{"compound": "a-InGaZnO4 obtained at a quenching rate of 270 K ps⁻¹", "system": "O atom (bonded to 1 In, 1 Ga and 1 Zn at 1.86 to 2.08 Å), pristine structure from quench run 5", "method": "LAK on r2SCAN geometries", "remark": "such values missed their lab check; a learned potential made the glass", "quadrupole coupling C_Q of ¹⁷O [MHz]": 2.63}